Calculated properties

Crystal  Method  Remark  Energy per atom to add monolayer 2 from the unstrained bulk metal [eV]  Energy per atom to add monolayer 3 from the unstrained bulk metal [eV]
pseudomorphic Cu on Al(110)  r2SCAN+rVV10  this method missed its lab check on wetting; two layers have merged into one denser, buckled layer  0.45  -0.14
coherently strained Nb on Au(100)  RPBE  the same calculation in r2SCAN+rVV10 missed its lab check on wetting; a layer relaxed to another structure in this method  -0.28  0.28